amorphous Si3N4 with 4.3 NH2 and 4.3 NH per nm², reaction N-H* + HfCl4 → N-HfCl3* + HCl at a full inhibitor layer of benzoic acid (bound by PhCOOH + NH2* → C7H5O2* + NH3; 4.3 per nm²), less one molecule per cell,, 1.16 nm² cell, gas at 10 Pa; transition-state theory on rev-vdW-DF2//r²SCAN+rVV10 (remark: not checked against measurements; its edge-sharing tetrahedra may be unusually reactive; one patch of a glass that a learned potential made; the slab has a lower form; with estimated vibrations); log10 of the net rate per site in s⁻¹, ignoring competing reactions (150 °C) -16.3; log10 of the net rate per site in s⁻¹, ignoring competing reactions (250 °C) -13.6; log10 of the net rate per site in s⁻¹, ignoring competing reactions (350 °C) -11.7
amorphous SiO2 with 4.1 Si-CH3 per nm², reaction RuO4 → RuO4 (which only trades O with the surface, and is left with no bond to it), 1.45 nm² cell, gas at 10 Pa; transition-state theory on ωB97M-V//r²SCAN+rVV10 (remark: r2SCAN+rVV10 missed its lab check on sticking probabilities; a lower path may exist; a lower, reacted state exists; a product has no bond to the surface, and might desorb; its electronic state is in doubt; may include the release of crowding strain; one patch of a glass that a learned potential made; other bonds change too; the saddle may be that of another motion; the slab may have a lower form; with estimated vibrations); log10 of the net rate per site in s⁻¹, ignoring competing reactions (150 °C) -25.1; log10 of the net rate per site in s⁻¹, ignoring competing reactions (250 °C) -20.3; log10 of the net rate per site in s⁻¹, ignoring competing reactions (350 °C) -17.0; log10 of the net rate per site in s⁻¹, ignoring competing reactions (450 °C) -14.5